compound & symmetry & system & functional & remark & ΔE$_f$ [eV] \\
\hline
β-NaS & P63/mmc & neutral S-on-Na antisite (site 2 of 2), 32-atom cell, Na-rich & PET-OMat-S (machine-learned potential) & - & 4.43 \\
Li2Pd4ZnSn & R-3m & neutral Pd-on-Zn antisite, 32-atom cell, from the pure elements & DFT-PBEsol & - & 1.17 \\
W4Se7Te & P3m1 & neutral W vacancy (site 2 of 4), 36-atom cell, from the pure elements & PET-OMat-S+D3(BJ) (machine-learned potential) & - & 4.27 \\
Al$_2$PSb & P$\bar{4}$m2, #115 & $\mathrm{Al_{Sb}}^{0}$, pure-element reservoirs, 32-atom supercell & DFT-PBEsol & - & 2.44 \\
zinc-blende GaSb & F$\bar{4}$3m, #216 & $\mathrm{Li_{i}}^{0}$, Sb-rich limit, 32-atom supercell & PET-OMat-S (machine-learned potential) & - & -0.45 \\
Rb3As5O9 & P31m & neutral O vacancy (2-fold site), 34-atom cell, from the pure elements & PBE+D4 & doubtful: it includes the strain energy of another functional's geometry & 3.49 \\
LiAg3O2 & Ibam & neutral Li-on-Ag antisite (8-fold site), 24-atom cell, from the pure elements & DFT-PBE & - & -2.19 \\
NiCoSi$_4$ & R$\bar{3}$m, #166 & $\mathrm{Si_{Co}}^{0}$, pure-element reservoirs, 24-atom supercell & MACE-MPA-0 (machine-learned potential) & - & 3.43 \\
CuLa$_2$O$_4$ & Cmce, #64 & $\mathrm{V_{Cu}}^{0}$, pure-element reservoirs, 28-atom supercell & DFT (r2SCAN) & doubtful: it includes the strain energy of another functional's geometry & 1.16 \\
Al$_2$In$_4$As$_5$Sb & Cm, #8 & $\mathrm{Sb_{As}}^{0}$ (site 4 of 5), pure-element reservoirs, 36-atom supercell & DFT (r2SCAN) & - & 0.65 \\
SnCd$_2$GeO$_6$ & R3, #146 & $\mathrm{V_{Cd}}^{0}$ (site 2 of 2), pure-element reservoirs, 40-atom supercell & DFT (r2SCAN) & - & 5.82 \\
Al$_2$PAs & Cm, #8 & $\mathrm{V_{As}}^{0}$, -3.6% biaxial strain in the (11$\bar{2}$0) plane (cubic {110}), 36-atom supercell, referenced to the pure elements & DFT-PBEsol & - & 3.08 \\
R8 Ge & - & $\mathrm{V_{Ge}}^{0}$ (site 1 of 2), in-plane strain: +1% biaxial, plane: (0001), cell size: 32 atoms, μ$_i$ = μ$_i$(pure element) & PET-MAD-S 1.6 (machine-learned potential) & - & 1.34 \\
GaLiS$_2$ & R3m, #160 & $\mathrm{V_{Li}}^{0}$, pure-element reservoirs, 28-atom supercell & PBE+D3(BJ) & doubtful: it includes the strain energy of another functional's geometry & 3.54 \\
IrReHf$_2$ & Fm$\bar{3}$m, #225 & $\mathrm{O_{i}}^{0}$, pure-element reservoirs, 32-atom supercell & DFT-PBEsol & - & -1.79 \\
CaCdZn4Ge2 & R-3m & neutral Zn-on-Ge antisite, 32-atom cell, from the pure elements & DFT-PBE & - & 0.16 \\
FeCoNi & P3m1 & neutral Ni-on-Fe antisite, 27-atom cell, from the pure elements & DFT-PBE & - & -0.28 \\
Ti$_3$TaSe$_8$ & P$\bar{3}$m1, #164 & $\mathrm{V_{Ti}}^{0}$ (site 1 of 2), pure-element reservoirs, 36-atom supercell & MACE-MPA-0 (machine-learned potential) & doubtful: it includes the strain energy of another functional's geometry & 5.15 \\
ZnCd$_5$Se$_3$Te$_3$ & Cm, #8 & $\mathrm{V_{Se}}^{0}$ (site 2 of 3), pure-element reservoirs, 36-atom supercell & SevenNet-0 (machine-learned potential) & - & 2.47 \\
SnAlZr$_6$ & Pm$\bar{3}$, #200 & $\mathrm{V_{Sn}}^{0}$, pure-element reservoirs, 32-atom supercell & DFT-PBEsol & - & 4.13 \\
Al$_{10}$Sb$_5$PAs$_4$ & P1, #1 & $\mathrm{Al_{i}}^{0}$, pure-element reservoirs, 40-atom supercell & SevenNet-0 (machine-learned potential) & - & 1.47 \\
FeSi-type RuSi & P213 & neutral Ru vacancy, 32-atom cell, Ru-rich & DFT (r2SCAN) & doubtful: it includes the strain energy of another functional's geometry & 1.38 \\
InGaAs2 & P1 & neutral As vacancy (site 2 of 6), 24-atom cell, from the pure elements & DFT-PBEsol & - & 2.42 \\
SnGeSiN$_4$ & P2$_1$/m, #11 & $\mathrm{Si_{Ge}}^{0}$, pure-element reservoirs, 28-atom supercell & vdW-DF & doubtful: it includes the strain energy of another functional's geometry & -3.11 \\
Ge$_2$STe & R3m, #160 & $\mathrm{Te_{Ge}}^{0}$ (6-fold site), pure-element reservoirs, 28-atom supercell & DFT (LDA) & doubtful: it includes the strain energy of another functional's geometry & 1.20 \\
LiNa$_4$F$_5$ & R$\bar{3}$m, #166 & $\mathrm{V_{F}}^{0}$ (site 2 of 3), pure-element reservoirs, 30-atom supercell & SevenNet-0 (machine-learned potential) & - & 5.38 \\
HfZrCN & R3m, #160 & $\mathrm{Zr_{Hf}}^{0}$, pure-element reservoirs, 28-atom supercell & DFT-PBE & - & 0.13 \\
Ga$_2$S$_2$Te & I4$_1$md, #109 & $\mathrm{Li_{i}}^{0}$, pure-element reservoirs, 30-atom supercell & MACE-MPA-0 (machine-learned potential) & - & -1.48 \\
Al2SeS & - & neutral Se vacancy in a sheet, 36-atom cell, from the pure elements & DFT (r2SCAN) & doubtful: it includes the strain energy of another functional's geometry & 3.07 \\
ε-InSe & P-6m2 & neutral In vacancy (site 2 of 2), 32-atom cell, Se-rich & PBE+D3(BJ) & - & 1.58 \\
SnSi7C8 & Cm & neutral C vacancy (site 8 of 8), 32-atom cell, from the pure elements & PET-OMAD-S+D3(BJ) (machine-learned potential) & - & 1.91 \\
In2Ga3AlN6 & Cm & neutral Al interstitial, 36-atom cell, from the pure elements & optB88-vdW & doubtful: it includes the strain energy of another functional's geometry & 5.10 \\